Calculated properties

Task: estimate the r2SCAN result for nickel pyrovanadate (Ni2V2O7) (space group C2/c, #15) (using the Zn2V2O7 cell parameters).
Answer: magnetic moment per atom 0.4 μ_B/atom

Task: estimate the r2SCAN result for Ta3VIr2 (space group Fmm2, #42).
Answer: V/N 17 Å3/atom

Task: estimate the DD-r²SCANH result for La2Te2HF (space group P-6m2, #187).
Answer: theoretical band gap 2.5 eV

Q: What does PBEsol give for SrCd2As2 (space group P-3m1, #164) (+0.8% [0001] uniaxial strain)?
A: The minimum optical phonon frequency ω_min at the Γ point (imaginary modes negative) is 61.04 cm-1.

Task: estimate the BEEF-vdW result for Ag4In3Sn3 (space group P3m1, #156) (remark: doubtful: it includes the strain energy of another functional's geometry).
Answer: formation enthalpy 0.1 eV/atom

Task: estimate the LDA result for CuCr4AlSe8 (space group F-43m).
Answer: largest local spin magnetic moment μ_spin 3.251 Bohr magnetons

Task: estimate the HSE06 result for yttrium monotelluride (YTe) (space group P-6m2, #187).
Answer: electronic density of states near the Fermi level (within about 0.2 eV) 1.168 states/eV per atom and average Fermi velocity 3.186 10⁵ m/s

Task: estimate the r²SCAN+rVV10 result for PbHg2S2Se (space group C2, #5).
Answer: direction-averaged hole mass mh (harmonic mean) 0.674 m₀